Calculated properties

Formula, Space group, System, Method, Result
monoclinic BiSAt, P21/m, -, DD-PBE0, calculated largest gap near E_F 1.887 eV; calculated energy separation between the highest filled and lowest empty states 1.887 eV
AlB2-type YB2, -, "Y-site Re (ReY), substitution level 1/18", PBEsol+SOC, electronic DOS in a window of about ±0.4 eV centered on the Fermi energy 0.306 states/eV per atom